First-principles data

compound; space group; system; theory; result; experimental value
orthorhombic Mn-Fe-Pt compound Mn3FePt2; Cmmm, No. 65; -; r²SCAN; "ρ_calc 12.00 g/cm3; decomposition energy (negative if stable) 60 meV per atom; cohesive energy 4.77 eV atom⁻¹; density of states at the Fermi level 0.37 per eV per atom"; -
cubic thallium niobium fluoride (TlNbF6); Fm-3m, No. 225; -; r²SCAN; "ρ_calc 3.26 g/cm3; cohesive energy 4.79 eV atom⁻¹"; -
monoclinic B5C2; P2_1/c, No. 14; -; r²SCAN; "ρ_calc 2.71 g/cm3; decomposition energy (negative if stable) 57 meV per atom; cohesive energy 6.65 eV atom⁻¹"; -
triclinic magnesium ruthenium oxide (Mg3RuO5); P-1, No. 2; -; r²SCAN; "ρ_calc 4.47 g/cm3; decomposition energy (negative if stable) 52 meV per atom; cohesive energy 5.18 eV atom⁻¹"; -
hexagonal ruthenium carbide (Ru7C); P-6m2, No. 187; nonmagnetic calculation; r²SCAN; "ρ_calc 11.86 g/cm3; cohesive energy 6.31 eV atom⁻¹; density of states at the Fermi level 0.808 per eV per atom"; -
triclinic rhodium vanadium sulfide (RhVS4); P-1, No. 2; -; r2SCAN+rVV10; "ρ_calc 4.64 g/cm3; decomposition energy (negative if stable) 94 meV per atom; cohesive energy 4.59 eV atom⁻¹; density of states at the Fermi level 0.10 per eV per atom"; -
orthorhombic neodymium manganese nitride (NdMnN2); Pmmn, No. 59; -; r²SCAN; "ρ_calc 7.33 g/cm3; decomposition energy (negative if stable) -27 meV per atom"; -
triclinic Cu3AgPO2; P1, No. 1; -; r2SCAN+rVV10; "ρ_calc 6.69 g/cm3; decomposition energy (negative if stable) 94 meV per atom; cohesive energy 4.33 eV atom⁻¹; density of states at the Fermi level 0.17 per eV per atom"; -
MnGa2Si3; C2/m; -; r²SCAN; "ρ_calc 4.42 g/cm3; decomposition energy (negative if stable) 84 meV per atom; cohesive energy 3.85 eV atom⁻¹; density of states at the Fermi level 0.23 per eV per atom"; -
tetragonal yttrium cobalt manganese oxide (YCoMnO5); P4/mmm, No. 123; -; r2SCAN+U; "ρ_calc 4.51 g/cm3; decomposition energy (negative if stable) 263 meV per atom; density of states at the Fermi level 0.22 per eV per atom"; -
monoclinic Ba-Sn-Bi compound Ba3Sn3Bi4; P2_1/m, No. 11; -; r²SCAN; "ρ_calc 6.97 g/cm3; decomposition energy (negative if stable) 74 meV per atom; cohesive energy 3.12 eV atom⁻¹; density of states at the Fermi level 0.38 per eV per atom"; -
tetragonal sodium silver fluoride (NaAgF4); I4/mcm, No. 140; -; r²SCAN; "ρ_calc 4.37 g/cm3; decomposition energy (negative if stable) -87 meV per atom; cohesive energy 3.12 eV atom⁻¹"; density = 4.23 g/cm³ (KBrF4 type, powder, X-ray density)
tetragonal Nb-V-Cu compound Nb2V5Cu3; P4/mmm, No. 123; -; r²SCAN; "ρ_calc 7.37 g/cm3; decomposition energy (negative if stable) 91 meV per atom; cohesive energy 4.74 eV atom⁻¹; density of states at the Fermi level 0.78 per eV per atom"; -
LiRh2Al; Fm-3m; -; r²SCAN; "ρ_calc 7.87 g/cm3; decomposition energy (negative if stable) 29 meV per atom; cohesive energy 4.70 eV atom⁻¹; density of states at the Fermi level 0.49 per eV per atom"; -
rhombohedral indium titanium nitride (InTi4N3); R-3m, No. 166; -; r²SCAN; "ρ_calc 6.11 g/cm3; decomposition energy (negative if stable) 25 meV per atom; cohesive energy 6.00 eV atom⁻¹; density of states at the Fermi level 0.37 per eV per atom"; -
hexagonal iron gallium iridium oxide (Fe3GaIr2O9); P6_3/mcm, No. 193; -; r²SCAN; "ρ_calc 7.87 g/cm3; decomposition energy (negative if stable) 134 meV per atom; cohesive energy 5.12 eV atom⁻¹"; -
Fe5Ni2Be6; R-3m; -; PBEsol; "ρ_calc 6.36 g/cm3; decomposition energy (negative if stable) 153 meV per atom; density of states at the Fermi level 0.87 per eV per atom"; -
zinc blende beryllium selenide; F-43m, No. 216; -; r²SCAN; "ρ_calc 4.25 g/cm3; decomposition energy (negative if stable) -939 meV per atom; cohesive energy 4.10 eV atom⁻¹"; density = 4.315 g/cm³ (sphalerite), cohesive energy = 725 kJ/mol (heats of formation)
CdMoN2; P63/mmc; -; r²SCAN; "ρ_calc 8.72 g/cm3; decomposition energy (negative if stable) 155 meV per atom; cohesive energy 4.24 eV atom⁻¹; density of states at the Fermi level 0.09 per eV per atom"; -
tetragonal Hf-In-Ga compound HfInGa2; I-4m2, No. 119; -; r²SCAN; "ρ_calc 9.35 g/cm3; decomposition energy (negative if stable) 34 meV per atom; cohesive energy 3.95 eV atom⁻¹; density of states at the Fermi level 0.29 per eV per atom"; -
monoclinic manganese iron fluoride (MnFe3F10); C2/m, No. 12; -; r2SCAN+U; "ρ_calc 3.74 g/cm3; decomposition energy (negative if stable) 30 meV per atom"; -
triclinic GaCrGeS5; P1, No. 1; -; r2SCAN+rVV10; "ρ_calc 3.54 g/cm3; decomposition energy (negative if stable) 18 meV per atom; cohesive energy 4.00 eV atom⁻¹"; -
rhombohedral RbSiB3; R-3m, No. 166; -; r²SCAN; "ρ_calc 3.51 g/cm3; cohesive energy 4.80 eV atom⁻¹"; -
orthorhombic iron tantalum nitride (FeTa3N6); Pnma, No. 62; -; r²SCAN; "ρ_calc 9.70 g/cm3; decomposition energy (negative if stable) 144 meV per atom; cohesive energy 6.63 eV atom⁻¹"; -
monoclinic tin molybdenum oxide (Sn2MoO4); P2_1/c, No. 14; -; r2SCAN+rVV10; "ρ_calc 6.08 g/cm3; decomposition energy (negative if stable) 38 meV per atom; cohesive energy 5.20 eV atom⁻¹; density of states at the Fermi level 0.06 per eV per atom"; -
monoclinic lead titanium oxide (Pb2TiO5); Pc, No. 7; -; r2SCAN+rVV10; "ρ_calc 8.56 g/cm3; decomposition energy (negative if stable) 39 meV per atom; cohesive energy 5.14 eV atom⁻¹; density of states at the Fermi level 0.05 per eV per atom"; -
orthorhombic titanium molybdenum nitride (TiMo2N4); Pnnm, No. 58; -; BEEF-vdW; "ρ_calc 6.60 g/cm3; decomposition energy (negative if stable) -64 meV per atom; density of states at the Fermi level 0.05 per eV per atom"; -
orthorhombic zirconium tungsten boride (Zr2W3B3); Cmcm, No. 63; -; r²SCAN; "ρ_calc 12.14 g/cm3; decomposition energy (negative if stable) 79 meV per atom; cohesive energy 7.28 eV atom⁻¹; density of states at the Fermi level 0.23 per eV per atom"; -
KTmAgO2; Pc; -; r²SCAN; "ρ_calc 7.21 g/cm3; decomposition energy (negative if stable) 48 meV per atom; density of states at the Fermi level 0.05 per eV per atom"; -
tetragonal tungsten iridium indium boride (WIr12In3B2); P-4m2, No. 115; -; r²SCAN; "ρ_calc 18.32 g/cm3; cohesive energy 6.51 eV atom⁻¹; density of states at the Fermi level 0.29 per eV per atom"; -
tetragonal tantalum osmium silicide (Ta2OsSi); P4_2/n, No. 86; -; PBEsol; "ρ_calc 15.50 g/cm3; density of states at the Fermi level 0.41 per eV per atom"; -
tetragonal barium copper niobium oxide (Ba2CuNbO6); I4_1/amd, No. 141; -; r²SCAN; "ρ_calc 6.64 g/cm3; decomposition energy (negative if stable) 45 meV per atom; cohesive energy 5.68 eV atom⁻¹"; -